| Formula | Case | Method | Remark | Result |
|---|---|---|---|---|
| an N vacancy with added F near the interface of Al2SiO5 on GaN(0001) | 0.8 Å into the GaN from interface 2, the N face, (000-1), of GaN against Al2SiO5 | HSE06 | one site in one model; this method missed its lab check | isotropic Ga-69 hyperfine coupling of the atom with the most spin (charge state +1) 595.7 MHz |
| arsenic vacancy near the interface between HfO2 and Ga-terminated GaAs(001) | 4.7 Å into the GaAs from interface 1, the upper cation-terminated (001) face of GaAs against HfO2, at a site bonded to 4 Ga | HSE06 | one site in one model; the defect moves or rebonds away from this site; this method missed its lab check | isotropic Ga-69 hyperfine coupling of the atom with the most spin (charge state -2) 756.4 MHz |
| F on N's site with added H near the interface of Al2O3 on GaN(0001) | 0.4 Å into the GaN from interface 1, the Ga face, (0001), of GaN against Al2O3 | HSE06 | one site in one model; this method missed its lab check | isotropic Ga-69 hyperfine coupling of the atom with the most spin (charge state 0) 2698.0 MHz |
| V_N near the Si3N4/GaN(1-100) interface | 1.6 Å into the GaN from interface 2, at a site bonded to 4 Ga | HSE06 | one site in one model; this method missed its lab check | isotropic Ga-69 hyperfine coupling of the atom with the most spin (charge state 0) 1200.7 MHz |